DFT results

Within RPBE, S replacing Ti at the (113) twin boundary of C54-type TiSi2 (solute loading 1.4 atoms nm⁻², a the shortest axis, c the longest) (remark: not checked against measurements) is found to have an E_seg at the most stable site vs. the same site type in bulk TiSi2 (negative if bound) of -2.07 eV.